r²SCAN+rVV10 predicts that the (10-12) surface of YAuSn in P63mc has an E$_{surf}$ of 1.28 J/m².
r²SCAN+rVV10 gives the (211) surface of TaMo in Pm-3m an E$_{surf}$ of 3.56 J/m².
r²SCAN+rVV10 gives PtPdCsGe$_2$(001) surface in I4mm an E$_{surf}$ of 0.44 J/m².
r²SCAN+rVV10 predicts that LuHSe(10$\bar{1}$1) surface in P$\bar{6}$m2 (a different cut) (remark: may be polar) has an E$_{surf}$ of 1.78 J/m².
PBE predicts that the (001) surface of CaHf2Ge2H in P-4m2 (another cut) (remark: perhaps lowered by a distortion) has an E$_{surf}$ of 0.28 J/m².
r²SCAN+rVV10 gives InCl(131) surface in Cmcm an E$_{surf}$ of 0.23 J/m².
r2SCAN gives ThMg$_2$N$_2$(01$\bar{1}$2) surface in P$\bar{3}$m1 an E$_{surf}$ of 0.73 J/m².
PBE gives AlRe$_2$(105) surface in I4/mmm an E$_{surf}$ of 2.86 J/m².